Calculated properties

Task: estimate the transition-state theory on PBEsol with r2SCAN+rVV10's prefactor result for an individual Mo atom on an uncovered GaN(101̄0) substrate (remark: the same calculation in r2SCAN+rVV10 missed its lab check on barriers; the adatom is metastable, as it's lower once it enters or rearranges the surface; assumes that the spin changes freely along the path).
Answer: rate per path of hopping in the second easiest direction (25 °C) 2.6e-27 s⁻¹, rate per path of hopping in the second easiest direction (100 °C) 3e-19 s⁻¹, rate per path of hopping in the second easiest direction (250 °C) 4.7e-10 s⁻¹ and rate per path of hopping in the second easiest direction (400 °C) 5.8e-05 s⁻¹

Q: What does r2SCAN+rVV10 give for the reaction Hf-O + NH3 → Hf-NH2 + H-O of one molecule with one Hf-O bond in HfSiO₄ glass (at one 2.11 Å bond picked as typical, with the attacked Hf bonded to 6 O, and the leaving O to 1 Si and 2 Hf at angles of 92° and 135° to the bond, at the transition state) (remark: a learned potential made the glass; other bonds change too; the attacked bond doesn't fully break)?
A: The imaginary wavenumber with the rest of the glass held still is 316 cm-1, the distance from the attacked Hf to the leaving O is 2.42 Å, the distance from the attacked Hf to the molecule's N is 2.20 Å, the distance from the molecule's N to the transferred H is 1.66 Å and the distance from the leaving O to the transferred H is 0.98 Å.

Q: What does optB88-vdW//rev-vdW-DF2 give for surface-bound CN on the mixed Si/Ti-terminated (0001) plane of Ti₅Si₃ (slab area 1.44 × 10⁻¹⁴ cm² per cell) (remark: not checked against measurements; the surface itself rearranges; at best metastable in rev-vdW-DF2; its magnetic state may differ from rev-vdW-DF2's; the program warned about an electronic state)?
A: The mean formation energy per adsorbate (9.7 per nm², against CH4(g), NH3(g) and H2(g)) is 1.89 eV.

Q: What does RPBE give for 1/2⟨111⟩ screw dislocation with an N interstitial in Fe (elemental iron) (Im3̄m) (1/2⟨111⟩ dislocation, line along ⟨111⟩, one defect every 7.4 Å along the dislocation)?
A: The distance from N to its nearest atom (at the core) is 1.83 Å, the Löwdin charge of N (at the core) is -0.88 e, the distance of its best site from the core's centre is 3.1 Å and the excess Voronoi volume of its best site in the clean core is 2.6 %.

Q: What does r2SCAN+rVV10 give for a C atom (in C2H6Al; bonded to 3 H and Al, and to Si of the surface) of reacted AlMe3 (split into C2H6Al (on Ge and Si) and CH3 (on Si)) on clean p(2×2)-reconstructed Si₀.₅Ge₀.₅(100) surface with asymmetric dimers (surface coverage 0.82 nm⁻²) (remark: one random arrangement of the alloy; other products may be lower)?
A: The shortest bond length C-H is 1.09 Å, the longest bond length C-H is 1.11 Å, the bond length C-Al is 2.28 Å, the bond length C-Si (to the surface) is 2.01 Å and the height above the adsorbate-free surface's top heavy atom is 1.4 Å.

Task: estimate the ωB97X-D3(BJ) result for gaseous Zr(SMe)4⁺ (doublet, cation of: tetrakis(methanethiolato)zirconium).
Answer: zero-point energy 4.288 eV

Task: estimate the RPBE at r2SCAN's lattice result for the complex formed by a nitrogen atom occupying an oxygen lattice site and an indium atom occupying a hafnium lattice site in monoclinic hafnium(IV) oxide (q = +4, 3-coordinate O site, point group C1) (remark: the structure may be metastable in r2SCAN).
Answer: mean distance from N to 2 O neighbours (for the defect's N) 1.283 Å

Task: estimate the ωB97M-V//PBE0-D3(BJ) result for the gas-phase reaction Ta(NtBu)H(NEt2)2 → Ta(NtBu)(NEt2) + HNEt2 (remark: not checked against measurements).
Answer: reaction enthalpy at 298 K 337.1 kJ/mol, Gibbs energy of reaction at 298 K and 1 bar 277 kJ/mol, Gibbs energy of reaction at 500 K and 1 bar 235 kJ/mol and Gibbs energy of reaction at 700 K and 1 bar 195 kJ/mol

Task: estimate the r2SCAN meta-GGA result for Pca2_1 HfO₂:(Al,Ce) with 12.5% Al and 6.25% Ce on the cation sublattice and 3.12% charge-compensating V_O on the O sublattice (zero pressure, one Hf₂₆Al₄Ce₂O₆₂ SQS) (remark: not checked against measurements; the cell is held, and may deform if free).
Answer: mean optical permittivity 4.68

Q: What does RPBE on r2SCAN+rVV10 geometries give for one hafnium atom on an unsupported 1H-WS₂ monolayer with two neighbouring sulfur vacancies on the upper side (remark: not checked against measurements; from below, a trap on the path costs more to leave)?
A: The barrier to pass through the sheet from where it lands (from above) is 4.82 eV and the barrier to pass through the sheet from where it lands (from below) is 1.34 eV.

Task: estimate the r2SCAN meta-GGA result for an O atom (bonded to 3 In and 1 Ga; 2.93 Å from the defect) at an O vacancy (charge 0; the missing O was bonded to 1 In and 2 Ga; nearest metals Ga at 1.6 Å, Ga at 1.9 Å, In at 2.0 Å, Ga at 3.2 Å and In at 3.2 Å) in amorphous In-Ga-O with In:Ga = 3:1 (remark: not checked against measurements; a learned potential made the glass; with the core hole its sign may differ).
Answer: initial-state O 1s binding-energy shift (relative to its element's mean in the defect-free film) 0.36 eV and initial-state O 1s binding-energy shift (relative to the same atom without the defect) -0.09 eV

Task: estimate the B2GP-PLYP-D3(BJ)//ωB97X-D3(BJ) result for the gas-phase dissociative ionization e⁻ + InMe2(NSi2H6) → InMe2⁺ + NSi2H6 + 2 e⁻ (remark: not checked against measurements).
Answer: thermochemical threshold energy at 0 K 9.60 eV

Q: What does rev-vdW-DF2 on r2SCAN+rVV10 geometries give for lone Sr atom on a one-layer-thick, defect-free h-BN membrane without a substrate (remark: the same calculation in r2SCAN+rVV10 missed its lab check)?
A: The binding energy (at its deepest site, against the free atom, positive if bound) is 0.22 eV and the energy relative to the free atom (at the transition state for passing through) is 8.93 eV.

Task: estimate the PBE0-D3(BJ) on r2SCAN+rVV10 geometries result for the reaction Si-O + H2 → Si-H + H-O of one molecule with one Si-O bond in amorphous organosilicate dielectric (SiCOH) with a CH₂ bridge fraction of 0.25 (model composition Si₃₂C₁₆O₄₈H₃₂) (scission of one 1.63 Å bond chosen for its low-lying transition state, with 3 O and 1 C around the attacked silicon and 2 Si subtending 138° at the leaving oxygen) (remark: the same calculation in r2SCAN+rVV10 missed its lab check on reaction energies; the glass is a bond-switching model).
Answer: reaction energy (from the free gas and the empty glass, negative if favourable) 0.96 eV

Task: estimate the transition-state theory on CCSD(T)//ωB97M-V result for the gas-phase reaction RuCpEt(CO)2 + SiH4 → RuCpH(CO)2 + SiH3Et (remark: not checked against measurements; oxidative addition wasn't searched).
Answer: log10 of the rate per molecule in s⁻¹ under 100 Pa of the co-reactant (200 °C) -32.4, log10 of the rate per molecule in s⁻¹ under 100 Pa of the co-reactant (300 °C) -26.3 and log10 of the rate per molecule in s⁻¹ under 100 Pa of the co-reactant (400 °C) -22.0

Task: estimate the transition-state theory on rev-vdW-DF2//r2SCAN+rVV10 result for the reaction O-ZnEt* + H2O → O-Zn(OH)* + C2H6 (co-reactant's ligand exchange; following O-H* + ZnEt2 → O-ZnEt* + C2H6; the grafted Zn is bonded to one O and two OH of the surface) on β-Ga₂O₃(010), hydroxylated, terminal OH 5.8 nm⁻², bridging OH 5.8 nm⁻² (slab model with a 1.37 nm² lateral cell) (remark: r2SCAN+rVV10 missed its lab check on barriers; the barrier may be largely the molecule's release from another site).
Answer: log10 of the rate constant of crossing the barrier in s⁻¹ (from the adsorbed state, 300 °C) 8.0 and log10 of the rate constant of crossing the barrier in s⁻¹ (from the adsorbed state, 400 °C) 8.7

Q: What does r2SCAN+rVV10 give for polar orthorhombic (Pca21) ZrO2 with Y on 6.25% of the cation sites and compensating vacancies on 1.56% of the O sites ((111) film at -1% biaxial strain, one quasi-random Zr30Y2O63 cell, uniform polarization reversal with the polar and spacer layers swapping roles)?
A: The mean travel of the anions relative to the cations is 0.542 Å and the effective charge of an anion over its travel is -1.98 e.

Q: What does r2SCAN meta-GGA give for an O atom (bonded to 3 In and 1 Zn; 3.29 Å from the defect) at an O vacancy holding two H (charge +2; as one H on metal and a hydroxyl; the missing O was bonded to 3 Ga; nearest metals Ga at 1.6 Å, Ga at 2.1 Å, Ga at 2.7 Å, Ga at 2.9 Å and In at 3.4 Å) in a-InGaZnO₄ cooled at a rate of 3 × 10¹² K/s (remark: not checked against measurements; a learned potential made the glass; includes a lasting rearrangement of the glass; without the cell's charged background, about 0.2 eV higher per unit of positive charge; with the core hole its sign may differ)?
A: The initial-state O 1s binding-energy shift (relative to its element's mean in the defect-free film) is -0.02 eV and the initial-state O 1s binding-energy shift (relative to the same atom without the defect) is 0.14 eV.

Task: estimate the harmonic transition-state theory on optB88-vdW//rev-vdW-DF2 result for the reaction Al(Me-amd)(CH3)* → Al(Me-amd)* + CH3* on Ni(111) (Me-amd: N,N'-dimethylacetamidinate) (remark: the same calculation in rev-vdW-DF2 missed its lab check on barriers).
Answer: log10 of the forward rate constant in s⁻¹ (200 °C) 10.4, log10 of the forward rate constant in s⁻¹ (300 °C) 11.3, log10 of the forward rate constant in s⁻¹ (400 °C) 11.8 and log10 of the backward rate constant in s⁻¹ (300 °C, per site at unit coverages) 9.3

Task: estimate the r2SCAN meta-GGA result for nickel at an interstitial site in wurtzite beryllium monoxide (remark: a lower state may be missing).
Answer: unpaired electrons (charge +3) 1, unpaired electrons (charge +2) 2, unpaired electrons (charge +1) 1, unpaired electrons (charge 0) 0.0, unpaired electrons (charge -1) 1 and unpaired electrons (charge -2) 0.0

Q: What does PBE0-D3(BJ)//ωB97X-D3(BJ) give for gaseous MoCp2F⁺ (singlet, cation of: bis(cyclopentadienyl)fluoromolybdenum)?
A: The electronic energy of the triplet relative to the singlet is 0.02 eV.

Q: What does r2SCAN ΔSCF on r2SCAN+rVV10 geometries give for an F atom (bonded to Mo; 3.0 Å above the adsorbate-free surface's top heavy atom) of intact adsorbed MoF6 on bare NiSi(010), in the setting Pnma, whose b is the shortest axis (coverage 0.89 per nm²) (remark: its lab check passed, but had no case like this; the thin slab distorts; the surface is metastable, as it has a lower form; partly dissociated, with a bond stretched by over 18%; at best metastable, as a reacted form is lower)?
A: The core-level F 1s binding energy (from the Fermi level, calibrated to one measured line) is 684.00 eV.

Q: What does PBE0-D3(BJ) give for the gas-phase reaction SiMeCl3 + H2O → SiCl3(OH) + CH4?
A: The reaction enthalpy at 298 K is -82.1 kJ/mol and the reaction entropy at 298 K and 1 bar is 0 J/(mol K).

Q: What does rev-vdW-DF2 give for SiHCl₂* → SiHCl* + Cl* on Mo(321) (remark: this method missed its lab check)?
A: The activation barrier from the adsorbed reactant is 0.04 eV.

Q: What does B2GP-PLYP-D3(BJ)//ωB97X-D3(BJ) give for the gas-phase reaction e + GeBr₃ → GeBr₂ + Br⁺ + 2e (remark: not checked against measurements)?
A: The thermochemical threshold energy at 0 K is 13.17 eV.

Task: estimate the optB88-vdW//r2SCAN+rVV10 result for the reaction HfI4 → HfI4* (between the inhibitors) at a full inhibitor layer of butanal (bound by butanal → C4H7O* + ½ H2; 3.8 per nm²) on bare (0001) face of ruthenium (1.57 nm² of surface per supercell) (remark: not checked against measurements; the inhibitors move aside, over an unknown barrier; the top may be a constrained point on the way into the layer).
Answer: transition-state energy (relative to the separated reactants) -0.56 eV and activation barrier (from the adsorbed state) 0.19 eV

Task: estimate the ωB97M-V//ωB97X-D3(BJ) result for the gas-phase dissociative electron attachment e⁻ + TaO(OMe) → TaO + OCH3⁻ (remark: not checked against measurements; spin-contaminated).
Answer: thermochemical threshold energy at 0 K 3.08 eV

Q: What does DLPNO-CCSD(T)/CBS//B3LYP-D4 plus ωB97M-V/SMD solvation with no outer waters give for [Hg(H₂O)₆]²⁺(aq) + C₃H₄N₂(aq) ⇌ [Hg(C₃H₄N₂)(H₂O)₅]²⁺(aq) + H₂O (ligand, in any protonation state: imidazole) (remark: the same calculation in ωB97M-V/SMD missed its lab check; the method's mean absolute error on like measurements is 9.5 log units)?
A: The log10 of the binding constant at 25 °C is 9.5.

Q: What does harmonic transition-state theory on RPBE//rev-vdW-DF2 give for the reaction IrCp(CO)2* + O* → Ir(CO)2* + cyclo[CH(O)CHCHCHCH]* on Ir(211) (remark: a much lower path may exist; only an estimate, as no saddle converged)?
A: The log10 of the backward rate constant in s⁻¹ (300 °C, per site at unit coverages) is -11.3.

Q: What does r2SCAN ΔSCF give for N on O's site in Si2N2O (Cmc21) (charge -1, atom: N with 2 Si at 1.62 Å, part of the defect) (remark: such values missed their lab check)?
A: The core-level N 1s binding-energy shift (relative to the perfect crystal) is -3.37 eV, the initial-state part of the N 1s shift (relative to the perfect crystal) is -3.06 eV and the final-state (screening) part of the N 1s shift (relative to the perfect crystal) is -0.31 eV.

Task: estimate the r2SCAN meta-GGA result for polar orthorhombic (Pca21) Hf0.5Zr0.5O2 with Sc on 6.25% of the cation sites and compensating vacancies on 1.56% of the O sites ((111) film at +2% biaxial strain, one quasi-random Hf15Zr15Sc2O63 cell, single domain, axis 1 the long one and 3 along the polarization as counted from fluorite) (remark: not checked against measurements).
Answer: piezoelectric constant e33 -1.26 C/m², piezoelectric constant e31 -2.77 C/m², piezoelectric constant e32 -1.89 C/m², piezoelectric constant e15 -0.42 C/m² and piezoelectric constant e24 0.69 C/m²

Q: What does ωB97M-V/SMD//B3LYP-D4 give for the intermediate in the aqueous cleavage of the Si-Si bond of SiH-Si under the dimer of a nine-atom cage cut from Si(100) and capped with H (a cluster model of silicon) by water (3 further explicit waters, in pure water, direct path with no adduct; at this point: with the bond broken and a new group on the center)?
A: The intrinsic atomic orbital charge on the central Si is 0.68 e, the intrinsic atomic orbital charge on the leaving Si is -0.29 e and the Si-O Wiberg bond order (new bond) is 0.72.